Computed values

With harmonic transition-state theory on optB88-vdW//rev-vdW-DF2, we obtain for breakdown of CH2C already adsorbed on molybdenum (110) into CH2* and adsorbed C (remark: the same calculation in rev-vdW-DF2 missed its lab check on barriers) a lg(k_fwd/s⁻¹) at 200 °C of 0.8, a lg(k_fwd/s⁻¹) at 300 °C of 2.9, a lg(k_fwd/s⁻¹) at 400 °C of 4.5 and a log10 of the reverse reaction rate per site in s⁻¹ at unit coverages and 300 °C of 0.6.
Calculations on the elementary step CH3CCH* + * → CH3CC* + H* on Ir(111) with harmonic transition-state theory on RPBE//rev-vdW-DF2 yield a lg(k_fwd/s⁻¹) at 200 °C of 2.0, a lg(k_fwd/s⁻¹) at 300 °C of 4.1, a lg(k_fwd/s⁻¹) at 400 °C of 5.6, a log10 of the reverse reaction rate per site in s⁻¹ at unit coverages and 300 °C of 7.0 and a reactive sticking coefficient at 300 °C (log10) of 0.0.